First-principles data

Task: estimate the r2SCAN-D4//ωB97X-D3(BJ) result for the reactant complex of the gas-phase abstraction WH2Cp2 + CF3 → WHCp2 + CHF3 (doublet) (remark: not checked against measurements; strong spin-orbit coupling is left out).
Answer: enthalpy at 298 K relative to the separated reactants -39.8 kJ/mol

Q: What does r2SCAN+rVV10 give for Fe at an interstitial site in cadmoselite (CdSe) (remark: a lower state may be missing)?
A: The unpaired electrons (charge +2) is 4, the unpaired electrons (charge +1) is 3, the local moment on the Fe atom (charge +2, in its PAW sphere) is 3.36 μB and the local moment on the Fe atom (charge +1, in its PAW sphere) is 2.88 μB.